{"formula": "AlSb", "sg": "F-43m", "case": "(110) surface, 15.2 Å film", "xc": "HSE06", "IP [eV]": 5.3, "experiment": "ionisation energy = 5.15 eV (single crystal, (110) face, photoelectric threshold)"}